At the DFT-r2SCAN level, InAuPtSr (R3m, rhombohedral) shows a basal-plane resistivity due to electron-phonon scattering at room temperature of 12.23 micro-ohm cm, a c-axis electron-phonon resistivity at room temperature of 53.84 micro-ohm cm, a λep of 0.462 and a 300 K electron mean free path of 8.493 nm. At the rSCAN level, ordered Ga₀.₅Al₀.₅N (Pmmn, orthorhombic) (biaxially strained by -2% in the (100) plane) shows a theoretical bandgap of 2.88 eV. At the HSEsol level, MgCd2Zn2S5 (Imm2) shows an electron effective mass of 0.20 mₑ. According to PET-OMat-S (machine-learned potential), ordered W₀.₅Mo₀.₅Rh (Pmmm, orthorhombic) has a lowest optical phonon frequency at Γ (imaginary shown as negative) of 106.8 1/cm.